Simulation summary

Calculations on TlInSeS in P63/mmc with r²SCAN+rVV10, averaged at 300 K yield a direction-averaged hole mass of 0.36 mₑ.

Calculations on MgAs2O4 in P21/c with r²SCAN, averaged at 300 K yield a direction-averaged hole mass of 5.01 mₑ.

Calculations on Sn3Te2I2 in R-3m with r²SCAN+rVV10, averaged at 300 K yield a direction-averaged hole mass of 0.18 mₑ.

Calculations on chalcopyrite zinc silicon arsenide with r²SCAN, averaged at 300 K yield a direction-averaged hole mass of 0.35 mₑ.